Calculated properties

Q: What does DFT-r2SCAN give for the barium calcium oxide BaCa₂O₃ (space group P2/m)?
A: The ΔE_f is -3.01 eV/atom.

Q: What does r2SCAN+rVV10 give for NbMoMn3P5 (space group Pmn21) (remark: the magnetic order is undecided)?
A: The maximum local magnetic moment is 2.85 μ_B, the magnetisation μ_0M is 0.00 T, the magnitude of the spin polarisation P at the Fermi energy is 0.00 % and the energy of the lowest non-ferromagnetic order relative to the ferromagnetic state is -54 meV per magnetic atom.

Q: What does DFT-r2SCAN give for SrGe2O4 (space group P-1)?
A: The average volume per atom is 15.3 Å³ per atom.

Q: What does DFT-r2SCAN give for La3B2 (space group Pm)?
A: The magnetic moment is 0.08 μB per atom.

Task: estimate the r2SCAN+rVV10 result for Ti3NbAs5 (space group C2/m).
Answer: calculated E_gap 0.00 eV

Task: estimate the DFT-HSE06 result for B₂₈C₃ (space group P1).
Answer: calculated minimum direct band gap 2.84 eV

Q: What does DFT-r2SCAN give for Mn₈Co₁₆Si₇B (space group Fm-3m)?
A: The ΔE_f is -0.41 eV/atom.

Q: What does DFT-r2SCAN give for the niobium cobalt boride Nb₃Co₅B₂ (space group P4/mbm) (remark: the magnetic order is undecided)?
A: The magnetic moment is 0.60 μB per atom.

Task: estimate the the spin-polarised Bethe-Salpeter equation (on G0W0's levels from HSE06) result for the sodium ruthenium oxide Na₅RuO₄ (space group C2/m).
Answer: E_dd (lowest exciton, BSE) 1.56 eV

Q: What does DFT-r2SCAN give for the (1 1 -3) surface of gadolinium yttrium oxide Gd₃Y₁₃O₂₃ (space group P1) (remark: may be polar)?
A: The γ_surf is 1.06 J/m2.

Q: What does r2SCAN+rVV10 give for the (10-11) surface of intermetallic LiZnIn₃Bi₄ (space group R3m)?
A: The γ_surf is 0.54 J/m2.

Q: What does DFT-r2SCAN give for tetragonal NaTaO₃?
A: The magnetic moment is 0.00 μB per atom.

Q: What does r2SCAN+rVV10 give for Ag2PtMoTe6 (space group P21/m)?
A: The theoretical density is 8.02 g/cm³, the formation energy ΔE_cp relative to the most competing phases is 131 meV atom⁻¹, the crystal binding energy relative to isolated atoms is 3.46 eV/atom and the electronic DOS g(E_F) is 0.46 per eV per atom.

Q: What does DFT-r2SCAN give for Mn2Ir3Al3 (space group P4/mmm)?
A: The ΔE_f is -0.78 eV/atom.

Q: What does r2SCAN+rVV10 give for the zirconium selenide ZrSe₄ (space group P-3m1)?
A: The average volume per atom is 27.6 Å³ per atom.

Task: estimate the r2SCAN+rVV10 result for the rubidium thallium sulfide RbTlS₃ (space group P2₁).
Answer: average volume per atom 30.0 Å³ per atom

Q: What does DFT-r2SCAN give for the (2 1 0) surface of intermetallic VRh (space group Pm-3m) (remark: perhaps lowered by a distortion)?
A: The γ_surf is 2.37 J/m2.

Task: estimate the DFT-r2SCAN result for the cesium silver hafnium fluoride Cs₂Ag₃HfF₁₂ (space group C2).
Answer: ΔE_f -2.49 eV/atom

Task: estimate the DFT-r2SCAN result for Au2Hf2O5 (space group P2/m).
Answer: ΔE_f -2.49 eV/atom

Q: What does r2SCAN+rVV10 give for the copper zinc gallium sulfide CuZn₂GaS₄ (space group I-4) (spin-paired calculation)?
A: The ΔE_f is -0.84 eV/atom.

Task: estimate the r2SCAN+rVV10 result for Ti₂VTeSe₄ (space group P6₃/mmc).
Answer: maximum local magnetic moment 1.33 μ_B, magnetisation μ_0M 0.00 T, magnitude of the spin polarisation P at the Fermi energy 0.00 % and energy of the lowest non-ferromagnetic order relative to the ferromagnetic state -7 meV per magnetic atom

Q: What does PBEsol+DMFT at 600 K with a fixed double counting, paramagnetic give for CsBa₃V₇RuAs₈ (space group C2) (double counting: fixed, bands: pbesol, kelvin: 600)?
A: The band gap of the paramagnetic state from DMFT is 0.0 eV, the DMFT mass enhancement is 1.79, the DMFT Sommerfeld coefficient per mole of formula units is 65.5 mJ/(mol K²), the largest screened local moment along one axis from paramagnetic DMFT is 0.86 μ_B and the largest DMFT instantaneous on-site magnetic moment (z component) is 2.05 μ_B.

Q: What does r2SCAN+rVV10 give for Fe₃PS₆ (space group Cm)?
A: The net magnetization per magnetic atom after relaxation of the spin directions is 0.00 μ_B.

Q: What does diffusion Monte Carlo on cohesion (with LDA's fixed nodes) give for LiB₂C₅N (space group Pnma)?
A: The atomisation energy per atom calculated with diffusion QMC is 6.64 eV/atom.

Task: estimate the DFT-r2SCAN result for the chromium nickel silicide Cr₃NiSi₄ (space group R3).
Answer: shear modulus 112 GPa and modulus of elasticity in tension 270 GPa

Q: What does r2SCAN+U give for Ti₃Ru₂Ir₃Si₂O₂₀ (space group Cmmm) (remark: the magnetic order is undecided)?
A: The maximum local magnetic moment is 0.28 μ_B, the magnetisation μ_0M is 0.05 T, the magnitude of the spin polarisation P at the Fermi energy is 15 % and the energy of the lowest non-ferromagnetic order relative to the ferromagnetic state is -3.7 meV per magnetic atom.

Q: What does DFT-r2SCAN give for the iron cobalt germanide FeCoGe₂ (space group R3m)?
A: The theoretical density is 7.07 g/cm³, the formation energy ΔE_cp relative to the most competing phases is 94 meV atom⁻¹, the crystal binding energy relative to isolated atoms is 4.31 eV/atom and the electronic DOS g(E_F) is 0.28 per eV per atom.

Q: What does r2SCAN+rVV10 give for the (3 0 -1) surface of Be₂Sn₂As₃P (space group C2)?
A: The γ_surf is 1.05 J/m2.

Q: What does r2SCAN+U+rVV10 give for MnRhO₂(SeO₃) (space group P1)?
A: The theoretical density is 5.65 g/cm³, the formation energy ΔE_cp relative to the most competing phases is 72 meV atom⁻¹ and the electronic DOS g(E_F) is 0.18 per eV per atom.

Q: What does DFT-r2SCAN give for the radium iodide RaI₂ (space group Fm-3m)?
A: The shear modulus is 7 GPa and the modulus of elasticity in tension is 19 GPa.

Task: estimate the DFT-r2SCAN result for the copper vanadium oxide CuV₈O₂₀ (space group Amm2).
Answer: formation energy ΔE_cp relative to the most competing phases 18 meV atom⁻¹ and electronic DOS g(E_F) 0.17 per eV per atom

Task: estimate the DFT-r2SCAN result for the (01-14) surface of intermetallic Fe₂Pd₃CuAl₆ (space group P-3m1).
Answer: E_vac − E_F 4.77 eV